Calculated properties

According to GGA-PBEsol, tetragonal Zr<sub>3</sub>GeO<sub>8</sub> (I-42m) ([001], [110] shear strain component = +1.2%) has a theoretical band gap of 4.04 eV.

At the r²SCAN level, rhombohedral Hf<sub>2</sub>Si<sub>5</sub>C<sub>4</sub>Ge<sub>3</sub> (R3m) (at a pressure of 1 GPa) shows a density of states within about 0.4 eV of the Fermi level of 0.260 states/eV per atom.

According to TM, orthorhombic W<sub>5</sub>Mn (Cmmm) (moments aligned ferromagnetically) has a net moment of 0.27 μB/atom.

According to r²SCAN, SrPbHf2O6 (Imm2) has a volume of 13.7 Å³/atom.

At the DD-r²SCANH level, tetragonal MoKCs<sub>2</sub>BrCl<sub>5</sub> (I4mm) shows a theoretical band gap of 5.76 eV.

According to r²SCAN+D3(BJ)-ATM, cubic trititanium aluminide (Pm-3n) (remark: doubtful) has a density of states within about 0.2 eV of the Fermi level of 1.254 states/eV per atom.

At the r²SCAN level, monoclinic VNbMgO<sub>6</sub> (Cm) shows an energy of formation of -2.82 eV/atom.

According to GGA-PBEsol, hexagonal Au<sub>5</sub>Pt (P-62m) (ε_[1-100] = -1%, uniaxial) has a theoretical band gap of 0.00 eV.

At the HSE level, TiIrCoCu (F-43m) shows a net moment of 0.23 μB/atom.

At the PBEsol+DMFT level, trigonal Mn<sub>6</sub>O (P-31m) shows a largest lasting moment of a d shell in the paramagnet of 0.617 μB, a largest instantaneous moment of a d shell of 2.172 μB and a mass enhancement of the quasiparticles of 1.825.

Measurements on Pb2SnO4 (lead-tin yellow type I, P42/mbc) at ambient pressure find a refractive index of 2.29 (at 589 nm). At the B3LYP level, Pb2SnO4 (I4/mmm) (at 3 GPa) shows an onset of strong absorption (10 per μm) of 3.806 eV, a reflectance at 589 nm of 17.22 %, a refractive index at 589 nm of 2.419, an extinction coefficient at 589 nm of 0.000, a refractive index at 193 nm of 2.595 and an extinction coefficient at 193 nm of 1.236.

In experiments on SnO2 (phase not stated), the band gap is 3.5 eV (approximate value, undoped n-type). At the DD-r²SCANH level, orthorhombic stannic oxide (Pbca) shows a theoretical band gap of 3.97 eV.

According to PBEsol+DMFT, Co2AgCu2 (R-3m) has a largest lasting moment of a d shell in the paramagnet of 1.127 μB, a largest instantaneous moment of a d shell of 1.697 μB and a mass enhancement of the quasiparticles of 3.340.

At the AM05 level, tetragonal Ni<sub>4</sub>Pd<sub>4</sub>Fe (I4/mmm) shows a net moment of 0.79 μB/atom.

According to HSE, rhombohedral AlGaBa<sub>2</sub> (R3m) has a theoretical band gap of 0.00 eV.

In the lab, SiC (phase not stated) shows a Poisson's ratio of 0.17 (single crystal), a longitudinal speed of sound of 12000 m/s (ceramic, sintered, typical value), a transverse speed of sound of 7.57 km/s (typical polycrystalline ceramic, density 3.16 g/cm3) and a Debye temperature of 1200 K (298 K). At the PET-OMat-S (machine-learned potential) level, trigonal silicon carbide (P3m1) shows an elastic constant C44 of 128.0 GPa, a Poisson's ratio (Hill average) of 0.153, a longitudinal speed of sound in a polycrystal of 11.69 km/s, a transverse speed of sound in a polycrystal of 7.481 km/s and an elastic Debye temperature of 1106 K.